DFT results

crystal; symmetry; case; functional; remark; highest Γ-point phonon frequency [cm⁻¹]
Y3Sc2In2N7; I4/mmm, no. 139; -; SevenNet-l3i5 (machine-learned potential); without LO-TO splitting; 584
Mg3TaPd4; P4/mmm; -; PET-OMat-S (machine-learned potential); without LO-TO splitting; 283
Sc2TaAsO8; Cmmm; -; DFT-PBEsol; without LO-TO splitting; 820
Hf2MoCu; Fm-3m, no. 225; -; DFT (r2SCAN); without LO-TO splitting; 186
K2BaTa2O7; I4/mmm, no. 139; -; hybrid DFT (HSE06); without LO-TO splitting; 835
CsIO3; Pmn21, no. 31; -; PBE0-1/3+SOC; without LO-TO splitting; 851
SrBi2SnO6; R3, no. 146; at 4 GPa; DFT (r2SCAN); without LO-TO splitting; 613
KMgCuS2; P2/c, no. 13; -; HISS; without LO-TO splitting; 417